TaN(001)/a-Al2O3/TaN(001) stack, Al atom (bonded to 3 O at 1.75 to 1.79 Å and 1 N at 1.76 Å; 2.4 Å into the amorphous Al2O3 from the electrode's outer plane) in a stack; r²SCAN ΔSCF (remark: atoms' shifts narrowly missed their lab check; one small model of the interface; the stack has a lower, rebuilt form; the oxide's binding energies are probably too high); Al 2p core-electron binding energy (CEBE) from the Fermi level, with one-line calibration to experiment: 74.95 eV
monoclinic ZrO2(010) between TiN(001) electrodes, added Al atom (bonded to 5 O at 1.82 to 2.10 Å and 1 N at 2.32 Å; 2.4 Å into the monoclinic ZrO2(010) from the electrode's outer plane) at Al on Zr's site (2.4 Å into the monoclinic ZrO2(010) from the electrode's outer plane) in a stack; r²SCAN ΔSCF (remark: atoms' shifts narrowly missed their lab check; one small model of the interface; the stack has a lower, rebuilt form; includes a wider rearrangement of the stack; the stack's own moments are left out; the oxide's binding energies are probably too high); Al 2p core-electron binding energy (CEBE) from the Fermi level, with one-line calibration to experiment: 75.01 eV
Si3N4 capped with SiO2, added Al atom (bonded to 3 N at 1.84 to 1.91 Å; 2.1 Å into the amorphous Si3N4 from the interface) at a Si dangling bond (backed by three N) with Al in place of the Si (charge -1; spin moment 1 μB; 2.1 Å into the amorphous Si3N4 from the interface) in a stack; PBEsol ΔSCF on HSE06 geometries (remark: atoms' shifts narrowly missed their lab check; one small model of the interface; the mean of any spin-split line); Al 2p photoelectron binding energy Eb (from the a-Si3N4 valence-band top, scale anchored to one experimental line): 72.03 eV